DFT results

| compound | space group | case | experimental value | theory | remark | result |
|---|---|---|---|---|---|---|
| W5MoN6 | P3m1 | +2% biaxial strain in the (0001) plane | - | MACE-MPA-0 (machine-learned potential) | - | energy relative to the unstrained cell 9.406 meV/atom; mean in-plane stress, positive in tension 5.968 GPa |
| tetragonal lead molybdenum oxide (PbMoO₄) | I4₁/amd | - | - | r2SCAN+rVV10 | - | mean electron mass 0.89 electron masses |
| Sc6Bi2SbS3 | C2/m | on the lattice of Sc6Bi2SbSe3 | - | r2SCAN+SOC | - | density of states within about 0.4 eV of the Fermi level 0.521 states/eV per atom |
| monoclinic Cu₂SiSe₃ | P2₁/c | - | - | r2SCAN meta-GGA | - | mean electron mass 0.17 electron masses |
| tetragonal B₅PN₂Sb₂ | I4̄m2 | - | - | SCAN | doubtful: it includes the strain energy of another functional's geometry | energy of formation 0.37 eV per atom |
| monoclinic antimony(V) chloride (SbCl₅) | P2₁/c | - | - | LC-ωPBE | - | theoretical band gap 8.52 eV |
| monoclinic AuPd₅ | C2/m | external pressure of 16 GPa | - | HSEsol | - | theoretical band gap 0.00 eV |
| 2H-silver aluminium oxide | - | +2.4% biaxial strain in (112̄0), no Poisson relaxation | - | TPSS | - | onset of strong absorption (10 per μm) 2.962 eV; reflectance at 589 nm 21.35 %; refractive index at 589 nm 2.718; extinction coefficient at 589 nm 0.000; refractive index at 193 nm 0.965; extinction coefficient at 193 nm 0.667 |
| orthorhombic Lu₂RhCuGe₄ | Amm2 | -3% uniaxial deformation along [010], cell otherwise fixed | - | DFT (PBEsol) | - | theoretical band gap 0.00 eV |
| orthorhombic CaIrNi | Imma | - | - | BLYP | - | density of states within about 0.2 eV of the Fermi level 0.780 states/eV per atom |
| tetragonal PbGe₃ | P4̄m2 | (110) in-plane biaxial strain of -1% | - | PET-OMat-S (machine-learned potential) | - | volume 28.2 Å³ per atom |
| orthorhombic ZnHg₄S₂Se₃ | Imm2 | - | - | Stillinger-Weber (force field) | - | shear modulus (Hill average) 22.05 GPa; Young's modulus (Hill average) 58.98 GPa; Poisson's ratio (Hill average) 0.337; longitudinal speed of sound in a polycrystal 3.454 km/s; transverse speed of sound in a polycrystal 1.711 km/s; elastic Debye temperature 193.6 K |
| orthorhombic V₂Al | Cmcm | - | - | DFT (PBEsol) | - | volume 13.6 Å³ per atom |
| monteponite (cadmium monoxide) | - | +2% biaxial strain in (110), no Poisson relaxation | - | DFT (PBEsol) | - | density of states within about 0.2 eV of the Fermi level 0.260 states/eV per atom; mean Fermi velocity 2.217 10⁵ m/s; energy relative to the unstrained cell 9.450 meV/atom; mean in-plane stress, positive in tension 5.812 GPa |
| monoclinic Ge₅Se₃Te₂ | C2/m | external pressure of 1.5 GPa | - | DFT (PBEsol) | - | volume 22.6 Å³ per atom |
| monoclinic ReAu₃Cu | C2/c | with the lattice vectors of MnAu₃Cu | - | r2SCAN meta-GGA | - | net moment 0.46 μB per atom |
| monoclinic Hg₆S₂Se₃Te | Pm | - | - | Stillinger-Weber (force field) | without LO-TO splitting | top optical phonon 333 cm⁻¹ |
| cubic perovskite strontium ferrate(IV) | Pm3̄m | all spins aligned parallel | SrFeO3 (cubic perovskite, Pm-3m): ordered moment = 2.7 μB (for Fe, 77 K, stoichiometric, helical order) | MS-B86bl | - | largest spin moment on one atom 3.164 μB |
| vacancy-ordered double perovskite Rb₂SeBr₆ | - | - | - | HSE06 hybrid DFT | - | bulk modulus 10 GPa |
| Fe2Pt7 | Fmmm | - | - | DFT (PBEsol) | - | energy of formation -0.17 eV per atom |
| hexagonal CaAl₂Bi₂ | P6₃/mmc | - | - | HSE06 hybrid DFT | - | energy of formation -0.33 eV per atom |
| RbAlSe2O8 | P-3m1 | at 8 GPa | - | GLLB-SC | - | mean electron mass 0.58 electron masses |
| rhombohedral Sc₂Ti₂Ir₃ | R3̄m | - | - | vdW-DF | - | density of states within about 0.2 eV of the Fermi level 0.469 states/eV per atom |
| 2Ha-tantalum(IV) selenide | - | +2.4% [11̄00] uniaxial strain | - | HSE06+D3(BJ) | - | density of states within about 0.2 eV of the Fermi level 0.637 states/eV per atom; energy relative to the unstrained cell 5.774 meV/atom; uniaxial stress, positive in tension 3.844 GPa |